* Cs2I3Br (space group C2/m): r²SCAN+rVV10 density 4.55 g/cm³, decomposition energy (negative if stable) 63 meV per atom, cohesive energy of the solid 2.49 eV per atom
* SrMgSi (space group P4/nmm): DFT-HSE06 calculated electronic band gap 0.00 eV